{"formula": "freestanding (101)-oriented tetragonal HfO₂ (P42/nmc) thin film with a thickness of 6 cation layers", "case": "bare slab, Ca-doped in the central layers, 1 Hf replaced and 1 O removed per 45 Å² cell, indexed to a 3.6 × 3.6 × 5.2 Å cell", "xc": "PBEsol on r2SCAN+rVV10 geometries", "remark": "not checked against measurements; the doped film is only metastable", "solution energy (taking up rock-salt CaO and giving off monoclinic HfO2) [eV per Ca]": -0.097, "magnitude of the dopant-induced change in the vacuum potential step across the slab [eV]": 0.22}